Calculated properties

DFT (r2SCAN) gives Ta₅NiRu₆ in Immm a magnetic moment of 0.00 μB/atom.